formula  symmetry  case  functional  remark  result
quartz (silica)  P3221  O interstitial paired with an O interstitial (O_{i}–O_{i}), charge 0, spin 1, about C1 symmetry, nucleus: O with 2 Si at 1.61 to 1.62 Å, 3.2 Å from the atom with the most spin  HSE06 hybrid DFT  -  ¹⁷O principal hyperfine coupling constant (smallest in magnitude) -0.20 MHz; ¹⁷O A-tensor eigenvalue of intermediate magnitude -0.30 MHz; ¹⁷O HFC principal value A_ii (greatest in magnitude) -3.17 MHz; core-polarization contribution to the ¹⁷O isotropic hyperfine coupling constant 0.48 MHz
reaction of adsorbed cyclo[C(CHC)CHCHCHCHCH] with adsorbed O to adsorbed cyclo[C(CHC)CHCCHCHCH] and OH on Ru(10-11)  -  -  harmonic transition-state theory on rev-vdW-DF2  this method missed its lab check on barriers; close to its periodic image, so may depend on the cell's size  200 °C forward rate constant per site at unit coverages, log10(k/s⁻¹) -5.4; 300 °C forward rate constant per site at unit coverages, log10(k/s⁻¹) -2.2; 400 °C forward rate constant per site at unit coverages, log10(k/s⁻¹) 0.1; log10 of the backward rate constant in site⁻¹ s⁻¹ at 300 °C and unit coverages 4.2
an interstitial O2 molecule in amorphous InGaZnO4  -  at a site beside a void where it rests at charge 0 as a triplet O2 molecule, with O bonded to In at 2.63 Å, and O bonded to no metal  r2SCAN meta-GGA  a learned potential made the glass; not checked against measurements, and a related check on crystals missed; one site in one model  (-2/0) thermodynamic transition level below the conduction band edge 0.18 eV; (-1/0) thermodynamic transition level below the conduction band edge 0.02 eV; (-2/-1) thermodynamic transition level below the conduction band edge 0.33 eV
gas-phase dissociative ionization e⁻ + In(C5Me5)Me → In(C5Me5)⁺ + CH3 + 2 e⁻  -  -  B2GP-PLYP-D3(BJ)//ωB97X-D3(BJ)  not checked against measurements  thermodynamic threshold energy at 0 K 7.07 eV
t-hafnium oxide  -  Mo at an interstitial site (Mo_{i}), in the growth that favours it most, with chemical potentials relative to the elements of 0 eV for Mo  r2SCAN with HSE06 band edges  a lower state may be missing; not checked against measurements  formation energy at the VBM for charge state +2 -2.81 eV; formation energy at the VBM for charge state +1 1.58 eV; formation energy at the VBM for charge state 0 6.19 eV; formation energy with the Fermi level at midgap 3.56 eV
Si dangling bond (two Si and one O back bonds) near the interface of HfO2 on Si(001) with a SiO2 interlayer  -  0.5 Å into the Si from interface 4, the lower (001) face of Si against SiO2, total charge 0, reaction: Si-H + H′2 → Si-H′ + HH′  r2SCAN meta-GGA  one path at one site in one model; the reactants have a lower arrangement; only H's modes are counted; the same calculation in HSE06 missed its lab check  ZPE correction to the forward barrier (H) -0.054 eV; ZPE correction to the forward barrier (D) -0.038 eV; zero-point energy correction to the reverse barrier for hydrogen -0.028 eV; zero-point energy correction to the reverse barrier for deuterium -0.020 eV; reaction-energy shift from zero-point motion for ¹H -0.025 eV; difference in zero-point energy between products and reactants, with deuterium -0.018 eV
elementary step *PO → *O + *P on Mo(321)  -  -  r2SCAN+rVV10//rev-vdW-DF2  the same calculation in rev-vdW-DF2 missed its lab check  activation energy from the adsorbed reactant 0.04 eV
gas-phase ion-pair formation e⁻ + RuCpMe(CO) → RuCpMe⁻ + CO⁺ + e⁻  -  -  r2SCAN-D4//ωB97X-D3(BJ)  not checked against measurements; a ground state's spin is unsure  thermodynamic threshold energy at 0 K 15.74 eV
single tungsten solute atom on a substitutional site 4.7 Å below the (111) surface of aluminum  -  -  rev-vdW-DF2  this method missed its lab check on pure metals  E_sub (W replacing Al, solid W and Al as references) -0.35 eV
β-Si3N4(0001) with 6.0 NH2 and 6.0 NH per nm²  -  surface N atom (bonded to 2 H, and to C of the adsorbate; accepting an H bond from N; 1.5 Å above the adsorbate-free surface's top heavy atom) beside reacted butanal (turned into C4H10NO (with NH2 from the slab, on Si)), coverage 0.67 per nm²  r2SCAN on r2SCAN+rVV10 geometries  other products may be lower  ground-state partial charge on N from Bader analysis -1.19 e; Bader charge of N with the core hole (hole charge included) -1.20 e
free pair of neutral silicon and tantalum atoms  -  lowest electronic state found, relative to the separate atoms  scalar-relativistic ωB97M-V  not checked against measurements; lacks spin-orbit coupling, which matters here  V(r = 1.5 Å) 11.70 eV; V(r = 1.6 Å) 6.440 eV; V(r = 1.8 Å) 0.541 eV; V(r = 2 Å) -1.914 eV; V(r = 2.2 Å) -2.491 eV
Si(111) covered by 1 ML H (one per top Si atom)  -  etch step (*Si)SiCl3 + Cl(g) → *Si• + SiCl4(g) (Cl• breaking the last Si-Si back bond; once the site has reacted with 2 HCl), 1.15 nm² cell  r2SCAN+rVV10  its electronic state is in doubt; without the halogen atom's spin-orbit coupling  ΔZPE of the transition state relative to the separated reactants 0.00 eV
monoclinic gallium oxide  -  substitutional Fe impurity at the Ga site (Fe_{Ga}), charge +1, spin 2, on the Ga site with 6 O at a mean 2.00 Å, about C1 symmetry, nucleus: O with 1 Fe at 1.84 Å and 2 Ga at 1.90 to 2.06 Å, 1.84 Å from the atom with the most spin  r2SCAN on HSE06 geometries  the ground state is unsure  ¹⁷O C_Q 5.38 MHz; net unpaired spin inside the atomic Voronoi polyhedron 0.087 electrons
3C-silicon carbide  F-43m  substitutional Cd impurity at the C site (Cd_{C}), charge +1, 3 unpaired electrons, no free-carrier scattering  PBEsol (partly with r2SCAN force constants) + T-matrix and Boltzmann transport  the same calculation in r2SCAN missed its lab check on dopants that give free carriers; the defect's scattering is probably a little low; leaves out scattering by the defect's spin or reorientation; may not be converged in the phonon mesh; from a small supercell, whose images affect the defect strongly  threshold defect concentration (10% decrease in lattice thermal conductivity κ_lat, 300 K) 3.2e+18 per cm³; threshold defect concentration (50% decrease in lattice thermal conductivity κ_lat, 300 K) 4.5e+19 per cm³
oxygen-vacancy–hydrogen complex near the interface of an amorphous HfO2 film on amorphous In2O3  -  0.6 Å into the amorphous In2O3 from interface 1  HISS  one site in one model; a lower structure may be missing; the passivant doesn't stay bonded at the defect; not checked against measurements  dissociation energy for release of a free H atom, defect charge q = +2 in both initial and final states 2.87 eV
bcc Mo(110) / R-3m CaSi2(11-20) junction  -  listed from the bottom up, matched at 10:1 surface cells, strained by up to 1.4%, each crystal's close-packed rows turned from the last one's by 1°  DFT (PBEsol)  the same calculation in r2SCAN missed its lab check; an idealized interface  work of adhesion of CaSi2 on Mo 2.95 J/m2
Ti substituting for Cu at the (112)[1-10] symmetric tilt grain boundary in θ-CuAl2  -  one solute atom per 0.83 nm²  DFT (PBEsol)  not checked against measurements  min E_seg vs. substitutional solute in bulk CuAl2 (E_seg < 0: segregation favored) -1.25 eV
gaseous Ir(EtCp)(C2H4)2  -  name: (ethylcyclopentadienyl)bis(ethylene)iridium  ωB97X-D3(BJ)  -  ZPVE 6.879 eV
bare TiN(100)  -  reaction C6H9* + H2 → hexyne + H* at a full inhibitor layer of 3-hexyne (bound by hexyne → C6H9* + ½ H2; 2.8 per nm²), 1.78 nm² cell, gas at 10 Pa  transition-state theory on rev-vdW-DF2//r2SCAN+rVV10  r2SCAN+rVV10 missed its lab check on layers' densities and losses  Arrhenius activation energy of the surface reaction starting from the adsorbed state at 250 °C 0.58 eV; common logarithm of the forward reaction rate coefficient (per second, from the adsorbed state) at 250 °C 6.8; log10(k_rev/s⁻¹) at 250 °C 9.1; Arrhenius activation energy for desorption of the gaseous product at 250 °C 0.50 eV; log10 of the rate coefficient for desorption of the gaseous product in s⁻¹ at 250 °C 12.5; decadic logarithm of the reaction probability per incident molecule at 250 °C -7.4
amorphous In-Ga-Zn oxide (In:Ga:Zn = 1:1:2)  -  In atom (neighbours O at 2.06, 2.09 and 2.09 Å; nearest metal Zn at 3.05 Å; 1.82 Å from the defect) with the most spin in its sphere at an O vacancy (charge +1; the missing O was bonded to 1 In, 1 Ga and 2 Zn; nearest metals In at 1.8 Å, Zn at 2.4 Å, Zn at 2.4 Å, Ga at 2.7 Å and Zn at 3.4 Å)  r2SCAN meta-GGA  a learned potential made the glass; this form is never the stable one in HSE06  s-projected atomic spin population (PAW sphere) 0.146 electrons; atomic p spin population (PAW sphere) 0.109 electrons; d contribution to the atomic spin moment inside the PAW sphere -0.003 electrons
surface reaction C2H4_ads → CH2CH_ads + H_ads on Ir(111) with 3.9 × 10¹⁴ cm⁻² of preadsorbed C  -  1.03 nm² cell  harmonic transition-state theory on r2SCAN+rVV10//rev-vdW-DF2  the same calculation in rev-vdW-DF2 missed its lab check on clean surfaces' barriers; the layer rearranges into a lower form than its reference; the search may have missed a lower arrangement of the layer  log10 of the backward rate constant in site⁻¹ s⁻¹ at 300 °C and unit coverages 9.6
monoclinic zirconia  P21/c  P at an interstitial site (P_{i})  HSE06 hybrid DFT  a lower state may be missing; an unsure finite-size correction; the host's gap may be too narrow; this method missed its lab check  (+3/+5) thermodynamic transition level above the valence band edge 2.51 eV; (+3/+5) thermodynamic transition level below the conduction band edge 2.76 eV
SiO2 on 4H-SiC(11-20)  -  interstitial C (charge +2; 0.7 Å into the amorphous SiO2 from the interface; nearest its centre are C at 0.0 Å, O at 1.1 Å and C at 1.4 Å) in a stack  PBEsol on HSE06 geometries  atoms' shifts narrowly missed their lab check; one small model of the interface; atoms move off their sites  initial-state O 1s binding energy shift due to the defect, for a single atom 1.1 Å from the defect centre 3.52 eV; initial-state C 1s binding energy shift due to the defect, for a single atom 1.4 Å from the defect centre 1.56 eV; initial-state Si 2p core-level shift (CLS) in binding energy due to the defect for a single atom at 2.6 Å from its centre (lower in value of 2 inequivalent sites there) 1.67 eV; initial-state ΔBE(Si 2p) due to the defect (single atom, higher ΔBE of 2 site types 2.6 Å from defect center) 1.96 eV; initial-state O 1s core-level shift (CLS) in binding energy due to the defect for a single atom at 2.7 Å from its centre (lower in value of 2 inequivalent sites there) 1.00 eV; initial-state ΔBE(O 1s) due to the defect (single atom, higher ΔBE of 2 site types 2.7 Å from defect center) 1.59 eV
a-InGaZnO (In:Ga:Zn = 2:1:1)  -  Zn atom (bonded to 4 O; 3.43 Å from the defect) at an O vacancy holding one H (charge -1; as H on metal; the missing O was bonded to 3 In and 1 Zn; nearest metals Zn at 1.8 Å, In at 2.2 Å, In at 2.7 Å, In at 2.8 Å and In at 3.4 Å)  LAK on r2SCAN geometries  such values missed their lab check; a learned potential made the glass; it may ionize in a larger cell; metals trap two of the electrons, and in HSE06 such forms are almost never as stable as charge +1  ⁶⁷Zn C_Q 25.2 MHz